First-principles data

compound, space group, case, theory, specific surface energy [J m-2]
FeCo2Ni4, R3m, "(11-20) surface, 4.9 Å film", r²SCAN, 2.5